Q: What does DFT (r2SCAN) give for Sr4OSe3 (R-3m) (remark: without LO-TO splitting)?
A: The highest-frequency Γ mode without LO–TO splitting is 306 cm-1.

Task: estimate the DFT (r2SCAN) result for triclinic Mg3CdZn2Se6 (P1, #1).
Answer: density 4.295 g/cm³, mean nearest-neighbour distance 2.503 Å, lattice parameter a 7.178 Å, unit-cell edge length b 7.199 Å, cell parameter along the c axis 7.215 Å and average bond length from Mg to its 4 closest atoms 2.571 Å

Task: estimate the r2SCAN+rVV10 result for tetragonal Fr2MnI2Cl4 (I4/mmm, #139).
Answer: largest local magnetic moment (spin contribution) 3.490 Bohr magnetons

Q: What does DFT (LDA) give for rhombohedral RbIrF6 (R-3m, #166) (in the unit cell of KIrF6)?
A: The magnetization M is 0.2 Bohr magnetons per atom.

Q: What does DFT (PBEsol) give for hexagonal CuRhO2 (P63/mmc, #194)?
A: The lowest ω_opt(Γ) (< 0 if imaginary) is 40.04 cm-1, the mean κ_lat (T = 300 K) is 55.23 W/mK, the phonon thermal conductivity κ_ph in the plane normal to c at 300 K is 57.11 W/mK, the lattice thermal conductivity in the c direction at 300 K is 51.49 W/mK and the κ_l,avg (300 K, no isotope scattering) is 56.21 W/mK.

Q: What does DFT (PBEsol) give for orthorhombic Rb2CuBi (Cmcm, #63)?
A: The average volume per atom is 37 A^3/atom.

Q: What does hybrid DFT (HSE06) give for tetragonal HfAu4 (I4/m, #87)?
A: The c33 is 187.8 GPa, the c44 is 77.03 GPa, the Hill-averaged Poisson ratio is 0.374, the speed of sound (longitudinal, polycrystalline) is 3.486 km/s, the transverse sound velocity v_t of the polycrystalline aggregate is 1.565 km/s and the elastic-constant Debye temperature T_D is 201.2 K.

Q: What does PET-OMAD-S (machine-learned potential) give for cubic NaBaHgSb (F-43m, #216)?
A: The speed of sound (longitudinal, polycrystalline) is 2.592 km/s, the transverse sound velocity v_t of the polycrystalline aggregate is 1.336 km/s and the elastic-constant Debye temperature T_D is 141.6 K.

Q: What does DFT (LDA) give for tetragonal CdSnZn2Te4 (I-4, #82) (uniaxial strain ∥ [001]: +1.5%)?
A: The computed band gap E_g is 0.2 eV.

Q: What does hybrid DFT (HSE06) give for monoclinic AlB5P5As (Pm, #6) (uniaxial strain ∥ [010]: +2%)?
A: The computed band gap E_g is 0.8 eV.

Task: estimate the M05-2X result for CaBiBO4 (C2/m).
Answer: computed band gap E_g 8.0 eV

Q: What does hybrid DFT (HSE06) give for NaCl-type CrC (+1.6% isotropic strain within the (110) plane)?
A: The average volume per atom is 9 A^3/atom.

Q: What does PBEsol+DMFT give for cubic MgYCo4 (F-43m, #216)?
A: The maximum long-time d-shell magnetic moment in the paramagnetic phase is 0.521 Bohr magnetons, the largest unscreened (instantaneous) d-shell local moment is 1.501 Bohr magnetons and the mass enhancement m*/m is 1.932.

Q: What does DFT (LDA) give for monoclinic Y2CrN (C2/m, #12)?
A: The magnetization M is 0.8 Bohr magnetons per atom.

Q: What does SevenNet-0 (machine-learned potential) give for tetragonal Mg3BN3 (P4/mmm, #123) (remark: without LO-TO splitting)?
A: The highest-frequency Γ mode without LO–TO splitting is 1762 cm-1.

Task: estimate the DFT (PBEsol) result for rhombohedral PbMoF6 (R-3, #148) (remark: without LO-TO splitting).
Answer: highest-frequency Γ mode without LO–TO splitting 601 cm-1

Q: What does PET-MAD-S 1.6 (machine-learned potential) give for Ge3Si (Pmma) (+1.5% biaxial strain in the (010) plane)?
A: The strain energy is 4.708 meV/atom and the half-trace of the in-plane stress tensor (compression negative) is 2.199 GPa.

Q: What does r2SCAN+D3(BJ)-ATM give for monoclinic ZrWSn2Se6S2 (C2/m, #12)?
A: The average volume per atom is 25 A^3/atom.

Q: What does DFT (PBEsol) give for tetragonal Al2BAs3 (I-4m2, #119) (-0.75% isotropic strain within the (001) plane)?
A: The lowest ω_opt(Γ) (< 0 if imaginary) is 78.87 cm-1, the mean κ_lat (T = 300 K) is 38.71 W/mK, the phonon thermal conductivity κ_ph in the plane normal to c at 300 K is 44.13 W/mK and the κ_l,avg (300 K, no isotope scattering) is 39.13 W/mK.

Task: estimate the PET-OMat-S (machine-learned potential) result for Pt5AlSn (P4/mmm).
Answer: shear modulus (VRH average) 64.01 GPa, Hill-averaged Young's modulus 170.6 GPa, c11 221.4 GPa, c12 142.8 GPa, c13 140.4 GPa and c33 236.4 GPa

Q: What does SG4 give for LiNi2P2 (I4/mmm) (remark: without LO-TO splitting)?
A: The highest-frequency Γ mode without LO–TO splitting is 504 cm-1.

Task: estimate the AM05 result for tetragonal K4Ca4Bi3As (I4mm, #107).
Answer: conduction-band effective mass 0.17 m0

Task: estimate the DFT (r2SCAN) result for trigonal Cd5MgS4Se2 (P-3m1, #164).
Answer: formation energy per atom -0.9 eV atom⁻¹

Q: What does DFT (LDA) give for tetragonal V2Co3 (I4/mmm, #139)?
A: The average volume per atom is 11 A^3/atom.